r²SCAN+rVV10 run on amorphous Ta80Ti13Si7 oxide (remark: a learned potential made the glass) finished: mean Born effective charge (BEC) on oxygen atoms = -2.45 e, mean Born effective charge (BEC) on silicon atoms = 4.22 e, mean Born effective charge (BEC) on tantalum atoms = 6.18 e, mean Born effective charge (BEC) on titanium atoms = 4.95 e